## SnGe3SeTe3 in #8, +2% biaxial strain in the (001) plane
SevenNet-0 (machine-learned potential) results
strain-induced change in total energy: 1.874 meV per atom
average in-plane stress (tensile positive): 0.136 GPa

## SiZr3O8 in #25
DFT (PBEsol) results
remark: doubtful: it includes the strain energy of another functional's geometry
formation energy from the elements: -3.14 eV per atom